First-principles data

CF3I on unpassivated, bare Cu(111) (molecular adsorption, coverage 1.14 nm⁻²) was studied in rev-vdW-DF2, where its shortest bond from adsorbate I to surface Cu equals 2.72 Å.